Q: What does LAK on r2SCAN geometries give for a Ga atom (bonded to 4 O at 1.81 to 1.89 Å) in amorphous InGaZnO4 (cooled at 270 K/ps) (defect-free, quenched sample 8) (remark: such values missed their lab check; a learned potential made the glass)?
A: The ⁷¹Ga quadrupole coupling constant (C_Q) is 14.4 MHz.

Q: What does HSE06 on r2SCAN geometries give for a Ga atom (bonded to 5 O at 1.82 to 2.13 Å) in am-Ga2O3 (quenched, defect-free, sample ID 3) (remark: such values missed their lab check; a learned potential made the glass)?
A: The ⁷¹Ga quadrupole coupling constant (C_Q) is -25.6 MHz.